{"compound": "tetragonal Mo5Si3", "space_group": "No. 140", "system": "Si vacancy, site of multiplicity 8 and symmetry m.2m", "method": "r²SCAN + dilute-defect thermodynamics", "remark": "this method missed its lab check on diffusion in compounds", "apparent defect formation energy at 300 °C, stoichiometric composition [eV]": 2.12, "effective defect formation energy E_f,eff from the local Arrhenius slope of concentration at 300 °C, off-stoichiometric with 0.2 at.% excess Mo [eV]": 1.41, "effective defect formation energy E_f,eff from the local Arrhenius slope of concentration at 300 °C, off-stoichiometric with 0.2 at.% excess Si [eV]": 3.18}
{"compound": "a-SiO2 with an OH site density of 4.1 sites/nm²", "system": "tricarbonyl(trimethylenemethane)ruthenium adsorbed on a full inhibitor layer of trimethoxy(phenyl)silane (bound by SiPh(OMe)3 + H* → SiC8H11O2* + CH4O; 2.1 per nm²), less one molecule per cell,, 1.45 nm² cell", "method": "transition-state theory on r²SCAN+rVV10", "remark": "not checked against measurements; one patch of a glass that a learned potential made; the reference layer relaxed to a lower form; the slab has a lower form; with estimated vibrations", "Arrhenius desorption activation energy of the intact molecule at 250 °C [eV]": 0.67, "lg(A/s⁻¹) for desorption of the undissociated molecule, T = 250 °C": 17.6, "base-10 logarithm of the rate constant for desorption of the intact molecule in s⁻¹ at 150 °C": 9.6, "base-10 logarithm of the rate constant for desorption of the intact molecule in s⁻¹ at 250 °C": 11.1, "base-10 logarithm of the rate constant for desorption of the intact molecule in s⁻¹ at 350 °C": 12.1}